Calculated properties

According to harmonic transition-state theory on RPBE//rev-vdW-DF2, the Al(CH3)2Cl* → Al(CH3)2* + Cl* elementary reaction on Al-terminated RuAl ((100) facet) with 3.1 cyclopentadienyl groups per nm² preadsorbed (slab area 1.61 × 10⁻¹⁴ cm² per cell) (remark: the barrier may be far too high, as the top wasn't joined to the reactant; no saddle, as the path falls straight to the products; may be too fast, as any rise to the separated fragments isn't counted) has a log10(kf/s⁻¹) at 200 °C of -6.7, a log10(kf/s⁻¹) at 300 °C of -3.8 and a log10(kf/s⁻¹) at 400 °C of -1.8.